[r2SCAN+U and HSE06] rhombohedral NaNiAsO₄ (#148): highest polar longitudinal frequency = 960 cm-1
[r2SCAN and r2SCAN+rVV10] monoclinic Ba₃As₁₄ (#14): highest polar longitudinal frequency = 264 cm-1